| Crystal | Case | Functional | Remark | Result |
|---|---|---|---|---|
| Ga at the Si site near the Si3N4-on-Al0.25Ga0.75N polar-face interfaces | interface 1, a-Si3N4 on the metal face of Al0.25Ga0.75N(0001), 1.9 Å into the Si3N4, site coordinated by 4 N | TASK | one site in one model; the glass itself may hold the carrier; includes a wider rearrangement of the stack; involves a charge at which the stack's own anions bond to each other; the defect moves or rebonds away from this site; the same calculation in HSE06 missed its lab check | energy of the +1/-1 transition level relative to the valence-band edge of Al0.25Ga0.75N 0.96 eV |
| O vacancy with 2 N in place of 2 O beside it near the interface of Al2O3 on Al0.25Ga0.75N(0001) | 0.8 Å inside the a-Al2O3 layer, measured from interface 1 with the Ga-face (0001) of Al0.25Ga0.75N | HISS | one site in one model; the glass itself may hold the carrier; the same calculation in HSE06 missed its lab check | energy of the +4/+3 transition level relative to the valence-band edge of Al0.25Ga0.75N 0.35 eV |